DFT results

Crystal & Space group & Theory & Volume [A^3/atom] \\
\hline
monoclinic SbSe$_3$Y & P2$_1$/m & DFT-r2SCAN & 29.5 \\